Calculated properties

crystal, symmetry, system, method, separation of the nickel–tin neighbours most extended by the load at 0% applied tensile strain [Å], separation of the nickel–tin neighbours most extended by the load at 1% applied tensile strain [Å], separation of the nickel–tin neighbours most extended by the load at 2.5% applied tensile strain [Å], separation of the nickel–tin neighbours most extended by the load at 5% applied tensile strain [Å], separation of the nickel–tin neighbours most extended by the load at 7.5% applied tensile strain [Å], separation of the nickel–tin neighbours most extended by the load at 10% applied tensile strain [Å]
Ni3Sn4, C2/m, "Ni3Sn4-type structure, axes b < c < a, β = 105°, in tension along [100], other stresses relaxed", r2SCAN, 2.746, 2.760, 2.786, 2.842, 2.911, 3.014